First-principles data

RhTe6Br3 (space group R-3c) by r²SCAN+D4 → energy of decomposition with release of solid Br 0.67 eV per Br atom, weight loss as bromine in the first decomposition step 21.6 %
KC8Br (space group Cmmm), species: Br by r²SCAN+rVV10 → energy of decomposition with release of solid Br 3.55 eV per Br atom, weight loss as bromine in the first decomposition step 37.1 %
YTeBr (space group Pmmn) by r²SCAN+D4 (remark: the crystal is unstable) → energy of decomposition with release of solid Br 2.15 eV per Br atom